DFT results

As measured, K0.5Bi0.5TiO3 (alloy, tetragonal, P4mm) has a density of 5.77 g/cm³ (ceramic, 298 K, X-ray density, powder XRD Rietveld). At the PBE level, KBiTi₂O₆ (space group Amm2) shows a density of 5.734 g/cm³, a mean distance to the nearest neighbour of 1.999 Å, a lattice constant a of 7.809 Å, a lattice constant b of 5.613 Å, a lattice constant c of 5.812 Å and a mean distance from the Bi site to its 12 nearest neighbours of 2.784 Å.